Computed values

titanium tin carbide MAX phase | r²SCAN | resistivity at 300 K: 14.1 μΩ cm
TiWAl6 (Cmmm) | GGA-PBEsol (remark: doubtful) | resistivity at 300 K: 43.3 μΩ cm
D022 niobium trialuminide, at a pressure of 15 GPa | GGA-PBEsol (remark: doubtful) | resistivity at 300 K: 13.3 μΩ cm
LaIn3 (Pm-3m) | r²SCAN | resistivity at 300 K: 17.6 μΩ cm [experimental value: resistivity = 15.7 μΩ cm (AuCu3 type, single crystal, 300 K, four-probe dc)]
ordered Ta0.5Nb0.5C (P-6m2) | GGA-PBEsol (remark: doubtful) | resistivity at 300 K: 79.0 μΩ cm
rock-salt LaSe (Fm-3m) | r²SCAN | resistivity at 300 K: 23.4 μΩ cm [experimental value: resistivity = 50 μΩ cm (NaCl type)]
rock-salt titanium(III) nitride, +1% (110) biaxial strain | r²SCAN | resistivity at 300 K: 18.3 μΩ cm [experimental value: unstrained TiN (Fm-3m): resistivity = 21.7 μΩ cm (bulk)]
fcc palladium, +2.4% uniaxial deformation along [001], cell otherwise fixed | GGA-PBEsol | resistivity at 300 K: 9.2 μΩ cm [experimental value: unstrained Pd (fcc, Fm-3m): resistivity = 10.8 μΩ cm (273 K)]